{"formula": "rhombohedral BeCuP", "sg": "#166", "xc": "PET-OMAD-S (machine-learned potential)", "V/N [Å³ per atom]": 12.3}
{"formula": "tetragonal RbCl2", "sg": "#139", "xc": "optB88-vdW", "softest optical mode frequency at q = 0 (negative if unstable) [1/cm]": 27.38}
{"formula": "orthorhombic SrHfSi2O7", "sg": "#63", "xc": "vdW-DF-cx", "remark": "doubtful", "hole eff. mass (directional harmonic avg.) [m₀]": 3.972}
{"formula": "KCo2P2", "sg": "I4/mmm", "xc": "DFT-PBEsol", "formation energy from the elements [eV per atom]": -0.64}
{"formula": "tetragonal Y3Sc2GaN6", "sg": "#123", "xc": "hybrid DFT (HSE06)", "calculated density [g cm⁻³]": 5.508, "average nearest-neighbor distance [Å]": 2.309, "a [Å]": 3.319, "length of lattice vector c [Å]": 13.97, "average nearest-neighbor distance at the 6-coordinate Ga site [Å]": 2.327}
{"formula": "tetragonal LaAg2Al2", "sg": "#139", "xc": "r2SCAN+D3(BJ)+SOC", "V/N [Å³ per atom]": 21.1}
{"formula": "tetragonal MgNi2Al", "sg": "#123", "case": "uniaxial strain ∥ [110]: +0.75%", "xc": "MACE-MPA-0 (machine-learned potential)", "strain energy per atom [meV atom⁻¹]": 0.297, "uniaxial stress (tension positive) [GPa]": 0.978}
{"formula": "orthorhombic BaCaCu4Si4", "sg": "#65", "xc": "DFT-PBEsol", "softest optical mode frequency at q = 0 (negative if unstable) [1/cm]": 68.34}
{"formula": "tetragonal Zr2MoCu", "sg": "#123", "xc": "DFT-PBEsol", "formation energy from the elements [eV per atom]": -0.11}
{"formula": "tetragonal GdCuMnGe2", "sg": "#119", "xc": "HISS", "net magnetic moment μ [μB/atom]": 2.25}
{"formula": "Sn4STe3", "sg": "C2/m", "xc": "MS1", "calculated energy gap [eV]": 0.00}
{"formula": "rhombohedral HgInPSe", "sg": "#160", "xc": "QSGW", "calculated energy gap [eV]": 0.83}